Computed values

Calculations on Ag₅Ti₂F₁₃ in C2/m (+0.5% biaxial strain in the (001) plane) with r²SCAN+rVV10 yield a calculated lowest direct bandgap of 2.084 eV.
With B3LYP, we obtain for Sc₂GaAlN₄ in P3m1 (-3% biaxial strain in the (0001) plane) a calculated lowest direct bandgap of 4.701 eV.